DFT (PBEsol) gives ZnNbF6 (P312) a DOS within ~0.2 eV of E_F of 1.523 states/eV per atom, a Hill-averaged shear modulus G_H of 22.51 GPa, a VRH Young's modulus of 58.36 GPa, an elastic stiffness c11 of 61.49 GPa, an elastic stiffness c12 of 31.52 GPa and an elastic stiffness c13 of 39.56 GPa.
HSE06+D3(BJ) predicts that In₅N₄ (R-3m) has a DOS within ~0.2 eV of E_F of 0.069 states/eV per atom.
PET-OMAD-S+D3(BJ) (machine-learned potential) predicts that ordered SbTeSe₀.₇₅S₀.₂₅ (P1) has a Debye characteristic temperature from elastic data of 178.4 K.
DFT (PBEsol) gives NiAs-type ScTe (biaxially strained by -2% in the (11-20) plane) a DOS within ~0.2 eV of E_F of 0.776 states/eV per atom, a strain energy per atom of 7.538 meV per atom and a ⟨σ_∥⟩ (tension positive) of -2.439 GPa.